Calculated properties

Task: estimate the r2SCAN + harmonic transition-state theory result for interstitial H diffusion in NiSi2 in Fm-3m, No. 225 (tunneling neglected, 1 bar H2, assuming a dilute solution and no compound formation) (remark: not checked against measurements; reaching this path from the most stable site may cost more).
Answer: base-10 logarithm of the permeability in atoms per meter per second at 100 °C -6.7, base-10 logarithm of the permeability in atoms per meter per second at 400 °C 4.8 and base-10 logarithm of the permeability in atoms per meter per second at 800 °C 10.2

Task: estimate the r2SCAN+rVV10 + harmonic transition-state theory on rescaled r2SCAN geometries and vibrations result for interstitial C diffusion in Pd2Si in P-62m, No. 189 (along the [001] axis of most rapid transport, exposed to CH4 and H2 at 1 bar each, treated as a dilute solid solution with no compound precipitation) (remark: not checked against measurements; one saddle of the network is mostly a move of host atoms, with an assumed prefactor; one hop wasn't confirmed by a DFT saddle, so a barrier may be higher).
Answer: base-10 logarithm of the permeability in atoms per meter per second at 100 °C -36.6, base-10 logarithm of the permeability in atoms per meter per second at 400 °C -8.1 and base-10 logarithm of the permeability in atoms per meter per second at 800 °C 5.4

Task: estimate the r2SCAN + harmonic transition-state theory result for interstitial Cl diffusion in ZrB2 in P6/mmm, No. 191 (along the [001] axis of most rapid transport, exposed to HCl and H2 at 1 bar each, treated as a dilute solid solution with no compound precipitation) (remark: not checked against measurements).
Answer: base-10 logarithm of the permeability in atoms per meter per second at 100 °C -160.5, base-10 logarithm of the permeability in atoms per meter per second at 400 °C -81.3 and base-10 logarithm of the permeability in atoms per meter per second at 800 °C -44.6

Q: What does r2SCAN+rVV10 + harmonic transition-state theory on rescaled r2SCAN geometries and vibrations give for interstitial S diffusion in Mo2C in Pbcn, No. 60 (in its stable configuration S displaces C and occupies its site, along [001], where diffusion is fastest, H2S and H2 partial pressures of 1 bar each, dilute limit assumed, compound formation neglected) (remark: not checked against measurements; the lowest interstitial has a host atom off its site, which may take a high barrier to reach; in the undisturbed crystal it would dissolve less, bind to vacancies more strongly and perhaps move faster; one saddle of the network is mostly a move of host atoms, with an assumed prefactor; reaching this path from the most stable site may cost more)?
A: The base-10 logarithm of the permeability in atoms per meter per second at 100 °C is -37.0, the base-10 logarithm of the permeability in atoms per meter per second at 400 °C is -11.9 and the base-10 logarithm of the permeability in atoms per meter per second at 800 °C is -0.1.

Q: What does RPBE + harmonic transition-state theory on rescaled r2SCAN geometries and vibrations give for interstitial Ar diffusion in AlIr in Pm-3m, No. 221 (exposed to argon at 1 bar, assuming the solute remains dilute and no compound precipitates) (remark: not checked against measurements; the real crystal is probably full of vacancies, unlike this ideal one; the small cell strains the interstitial, raising its energy; the small cell strains the saddle, raising its energy)?
A: The base-10 logarithm of the permeability in atoms per meter per second at 100 °C is -182.5, the base-10 logarithm of the permeability in atoms per meter per second at 400 °C is -94.3 and the base-10 logarithm of the permeability in atoms per meter per second at 800 °C is -53.4.

Q: What does PBEsol + harmonic transition-state theory on rescaled r2SCAN geometries and vibrations give for interstitial P diffusion in Pt in Fm-3m, No. 225 (P2 atmosphere at 1 bar, treated as a dilute solid solution with no compound precipitation) (remark: not checked against measurements; run without spin, though r2SCAN would give the crystal moments; the small cell strains the saddle, raising its energy; beyond the dilute limit, so only a formal value)?
A: The base-10 logarithm of the permeability in atoms per meter per second at 100 °C is 5.2.

Task: estimate the r2SCAN+rVV10 + harmonic transition-state theory on rescaled r2SCAN geometries and vibrations result for interstitial C diffusion in TaB2 in P6/mmm, No. 191 (in the (001) plane, along the fastest direction, CH4 and H2 at 1 bar each, hypothetical dilute solid solution with no compound phases) (remark: not checked against measurements; the real crystal is probably full of vacancies, unlike this ideal one).
Answer: base-10 logarithm of the permeability in atoms per meter per second at 100 °C -69.1, base-10 logarithm of the permeability in atoms per meter per second at 400 °C -26.1 and base-10 logarithm of the permeability in atoms per meter per second at 800 °C -5.9

Task: estimate the PBEsol + harmonic transition-state theory on rescaled r2SCAN geometries and vibrations result for interstitial F diffusion in W2C in P-31m, No. 162 (in the (001) plane, along the fastest direction, HF and H2 at 1 bar each, hypothetical dilute solid solution with no compound phases) (remark: not checked against measurements; reaching this path from the most stable site may cost more).
Answer: base-10 logarithm of the permeability in atoms per meter per second at 100 °C -39.2, base-10 logarithm of the permeability in atoms per meter per second at 400 °C -13.9 and base-10 logarithm of the permeability in atoms per meter per second at 800 °C -2.0